Ga dangling bond (backed by two As and one O) with added F near the interface of Al2O3 on cation-terminated In0.5Ga0.5As(001), 0.3 Å into the In0.5Ga0.5As from interface 2, the lower cation-terminated (001) face of In0.5Ga0.5As against Al2O3
functional: DFT-r2SCAN
remark: one site in one model; shallow levels aren't counted; a lower structure may be missing; the passivant also bonds to other atoms
stable charge across the gap of In0.5Ga0.5As: 0.00 e